Calculated properties

Task: estimate the r2SCAN result for the (100) surface of LaNiO3 [Pnma] (ending in O over LaNiO).
Answer: tensile surface stress averaged over directions 0.8 N/m

Q: What does r2SCAN give for the HoFe2Ge2(0 0 1) surface [I4/mmm, tetragonal] (top layer a half layer of Ho, then Ge)?
A: The tensile surface stress averaged over directions is 1.7 N/m.

Task: estimate the r2SCAN+rVV10 result for the (100) surface of KAgSe [P4/nmm] (ending in half a plane of KAgSe over KAgSe).
Answer: tensile surface stress averaged over directions -0.2 N/m

Task: estimate the r2SCAN result for the (101) surface of SrAu2Ge2 [I4/mmm] (ending in half a plane of Sr over Au).
Answer: tensile surface stress averaged over directions 1.5 N/m

Q: What does r2SCAN+rVV10 give for the (10-12) surface of BaCuSb [P63/mmc] (ending in CuSb over 2 Ba)?
A: The tensile surface stress averaged over directions is 0.1 N/m.

Q: What does r2SCAN give for the (101) surface of C16 Zr2Ni [I4/mcm] (ending in Zr over Ni)?
A: The tensile surface stress averaged over directions is 1.9 N/m.

Q: What does r2SCAN give for the (0001) surface of Sr3RhTi2O9 [P-3m1] (ending in half a plane of Rh over SrO3)?
A: The tensile surface stress averaged over directions is -2.5 N/m.

Task: estimate the r2SCAN result for the CuCo(PO4)2(0 0 1) surface [P21/m, monoclinic] (top layer O, then P) (remark: The electron affinity lies outside the usual range, so it may be wrong).
Answer: tensile surface stress averaged over directions 0.5 N/m

Task: estimate the r2SCAN+rVV10 result for the trigonal magnesium bismuthide(0001) surface (top layer a half layer of Mg, then Bi).
Answer: tensile surface stress averaged over directions -0.9 N/m

Q: What does r2SCAN give for the C14 zirconium dialuminide(10-10) surface (top layer Zr2Al, then 2 Al)?
A: The tensile surface stress averaged over directions is 2.0 N/m.

Task: estimate the r2SCAN result for the HfTi4Bi4(1 1 0) surface [I4/m, tetragonal] (top layer Bi, then Ti).
Answer: tensile surface stress averaged over directions 0.0 N/m

Q: What does r2SCAN+rVV10 give for the SrLaGaS4(0 1 1) surface [P21/m, monoclinic] (top layer S, then Sr)?
A: The tensile surface stress averaged over directions is 0.5 N/m.

Task: estimate the r2SCAN result for the LaMg2Ni2(0 1 0) surface [C2/m, monoclinic] (top layer LaMg2Ni2, then LaMg2Ni2).
Answer: tensile surface stress averaged over directions 1.0 N/m

Q: What does r2SCAN give for the PrAgPb(10-10) surface [P63mc, hexagonal] (top layer AgPb, then 2 Pr)?
A: The tensile surface stress averaged over directions is 0.8 N/m.

Q: What does r2SCAN give for the YbFe2Ge2(1 0 3) surface [I4/mmm, tetragonal] (top layer Fe, then Ge)?
A: The tensile surface stress averaged over directions is 0.7 N/m.

Task: estimate the r2SCAN result for the La2CoSi3(10-10) surface [P6/mmm, hexagonal] (top layer a half layer of La, then 2 Si).
Answer: tensile surface stress averaged over directions 0.3 N/m

Task: estimate the r2SCAN result for the ZrNi2P2(1 0 3) surface [I4/mmm, tetragonal] (top layer Ni, then P).
Answer: tensile surface stress averaged over directions 3.3 N/m

Q: What does r2SCAN give for the Mn6N(0 1 0) surface [C2/m, monoclinic] (top layer a half layer of Mn2N, then 2 Mn)?
A: The tensile surface stress averaged over directions is 1.1 N/m.

Task: estimate the r2SCAN result for the (0 1 0) face of barium tungstate (BaWO4) [P21/c, monoclinic] (top layer a half layer of O, then a half layer of O, O, O, BaW, a half layer of O and O).
Answer: tensile surface stress averaged over directions 0.6 N/m

Task: estimate the r2SCAN result for the YRh4Si2(0 0 1) surface [Pnma, orthorhombic] (top layer 2 Rh, then Y).
Answer: tensile surface stress averaged over directions 2.7 N/m

Q: What does r2SCAN give for the delafossite copper tantalum nitride(01-18) surface (top layer N, then CuTa)?
A: The tensile surface stress averaged over directions is 1.2 N/m.

Task: estimate the r2SCAN result for the (10-12) surface of GdZnGa [P63/mmc] (ending in ZnGa over 2 Gd).
Answer: tensile surface stress averaged over directions 0.7 N/m

Q: What does r2SCAN give for the ZrSnTe(1 0 0) surface [P4/nmm, tetragonal] (top layer ZrSnTe, then ZrSnTe)?
A: The tensile surface stress averaged over directions is 1.0 N/m.

Task: estimate the r2SCAN+rVV10 result for the Ba3SiS5(0 1 0) surface [Pnma, orthorhombic] (top layer Ba, then S).
Answer: tensile surface stress averaged over directions 0.3 N/m

Task: estimate the r2SCAN result for the U2N2Se(10-10) surface [P-3m1, trigonal] (top layer a half layer of Se, then UN).
Answer: tensile surface stress averaged over directions -0.2 N/m

Task: estimate the r2SCAN result for the NiPt(1 0 0) surface [C2/m, monoclinic] (top layer Pt, then Ni).
Answer: tensile surface stress averaged over directions 3.0 N/m

Q: What does r2SCAN+rVV10 give for the (101) surface of Ca5Bi3O [I4/mcm] (ending in half a plane of Ca over Bi)?
A: The tensile surface stress averaged over directions is 0.7 N/m.

Q: What does r2SCAN give for the Ni4Au2Si7(1 0 0) surface [C2/m, monoclinic] (top layer Au, then Si)?
A: The tensile surface stress averaged over directions is 1.8 N/m.

Task: estimate the r2SCAN result for the Y2MoO6(0 0 1) surface [P42/mnm, tetragonal] (top layer Y, then 2 O).
Answer: tensile surface stress averaged over directions 2.6 N/m

Task: estimate the r2SCAN+rVV10 result for the La6SnP4(0 1 0) surface [Cmcm, orthorhombic] (top layer Sn (out of LaSn), then 2 La, La (out of LaSn) and 2 P).
Answer: tensile surface stress averaged over directions 0.0 N/m

Q: What does r2SCAN give for the L21 Pd2ZrAl(1 1 1) surface (top layer a half layer of Al, then Pd)?
A: The tensile surface stress averaged over directions is 0.6 N/m.

Task: estimate the r2SCAN result for the NbNiP2(1 0 0) surface [Pnma, orthorhombic] (top layer P, then P and NbNi).
Answer: tensile surface stress averaged over directions 2.3 N/m